At the r2SCAN level, Ca12Mg5AuIr6O36 (P-1) shows an atomic volume of 11.5 Å³ per atom.
At the r2SCAN+rVV10 level, the (100) surface of LiAl5Te8 (C2) shows a valence band maximum below the vacuum level of 5.51 eV.
According to r2SCAN, CaPbO3 (R3c) (remark: no self-trapped carrier was found) has a stabilization energy due to electron self-trapping of 0.00 eV.
According to r2SCAN, Mg3Al2P4 (P-42m) has an atomic volume of 21.1 Å³ per atom.
According to r2SCAN+rVV10, Ni7PtGa16S32 (Cm) has an atomic volume of 19.5 Å³ per atom.
At the r2SCAN level, CuP15 (P21/c) (without spin polarization) shows an atomic volume of 23.4 Å³ per atom.
At the r2SCAN+rVV10, harmonic level, Na3Ba2Th3F18 (Im-3m) shows a r2SCAN frequency of the lowest optical mode at Γ (negative values denote imaginary frequencies) of 26 cm⁻¹, a highest zone-centre mode frequency from r²SCAN, neglecting LO–TO splitting of 486 cm⁻¹, a min. cell-doubling phonon freq. (r2SCAN, imaginary as negative) of 30 cm⁻¹, a frequency of the most unstable phonon mode from r2SCAN (negative, or 0 if all modes are stable) of 0 cm⁻¹, a highest phonon frequency calculated with r2SCAN of 486 cm⁻¹ and a centre of gravity of the r²SCAN vibrational density of states of 217 cm⁻¹.
According to r2SCAN, MgBeAl3BO8 (Pmn21) has a crystallographic density D_x of 3.58 g/cm³, an energy relative to competing phases of 10 meV atom⁻¹ and a cohesive energy per atom of 6.35 eV atom⁻¹.
At the r2SCAN level, KLi5Nb6O12 (P-3m1) shows a magnetic moment per atom of 0.00 μB per atom.
At the r2SCAN+U level, Co3Ge5Sb2O20 (Cmm2) shows a maximum on-site magnetic moment of 0.83 μ_B, a saturation magnetization of 0.00 T and a ferromagnetic stabilization energy relative to the lowest competing magnetic order of -5 meV per magnetic atom.
At the PBEsol level, Ac3O4 (01-13) (P-3m1) shows a work function of 1.98 eV.
At the r2SCAN level, magnesium monosulfide (11-28) (P63/mmc) shows a specific surface energy of 0.76 J/m^2.
At the r2SCAN level, BeGa2O4 (Fd-3m) shows a bulk modulus K of 209 GPa.
According to r2SCANh, TcIn7Ga24P32 (P-43m) has an atomic volume of 21.2 Å³ per atom.
At the r2SCAN level, K12Pd3Pt(HSO3)4(SO3)4Cl8 (P1) shows a calculated energy band gap of 2.66 eV.
According to r2SCAN, Ga(OH)F2 (Pnma) has a heat of formation of -2.23 eV atom⁻¹.
According to HSE06, Ga23Si2As12P11 (P3m1) has a calculated SOC-corrected band gap of 1.28 eV, a crystallographic density D_x of 4.64 g/cm³ and an energy relative to competing phases of 25 meV atom⁻¹.
At the r2SCAN level, Fe7Rh6 (R-3) (remark: the magnetic order is undecided) shows a maximum on-site magnetic moment of 3.43 μ_B, a saturation magnetization of 1.97 T and an abs((N_↑ − N_↓)/(N_↑ + N_↓)) at E_F of 79 %.
According to PBE0, Sr2Sc2O5 (Cmcm) has an atomic volume of 13.7 Å³ per atom.
At the a learned potential, on slabs that it relaxed and DFT didn't level, Bi2Mg4O9 (P-3c1) shows a weighted surface energy ⟨γ⟩ from the Wulff construction (slabs optimised with an ML potential, not with DFT) of 1.45 J/m^2, a Wulff area fraction of the main facet family from slabs relaxed with a machine-learning potential but not with DFT of 39 %, an equilibrium morphology flatness from MLFF-optimised slabs without DFT re-optimisation of 1.07, an elongation of the Wulff polyhedron based on surface slabs relaxed by a machine-learned force field instead of DFT of 1 and an equilibrium morphology sphericity (slabs optimised by ML potential, not by DFT) of 0.96.
According to HSE06, BeZnAl2As2Te2 (P-421m) has a calculated minimum direct band gap of 2.39 eV and a calculated SOC-corrected band gap of 2.19 eV.
At the r2SCAN level, ZrGe7O16 (121) (Immm) shows a specific surface energy of 1.14 J/m^2.
According to r2SCAN+rVV10, Mg2BN2Br (P-6m2) has an atomic volume of 15.7 Å³ per atom.
According to r2SCAN, Zr6Co5Bi6 (Pmm2) has an atomic volume of 20.7 Å³ per atom.